First-principles data

baddeleyite-type hafnium oxide, C replacing O (CO), O site in a shell of 4 Hf, mean radius 2.20 Å, charge states 0 and -1 with net moments of 0 μB and 1 μB respectively
functional: DD-r2SCAN
remark: one charge is never the lowest (negative U); a lower electronic state was found; from an extrapolated curve; such values missed their lab check
relaxation energy (charge -1, from the geometry of charge 0): 3.65 eV

gas-phase proton-transfer reaction MoO2I2 + CH3OH → MoO2(CH3O)I + HI
functional: CCSD(T)//ωB97X-D3(BJ)
remark: the same calculation in ωB97M-V missed its lab check on transition metals' reaction enthalpies
reaction enthalpy at 298 K: 14.0 kJ/mol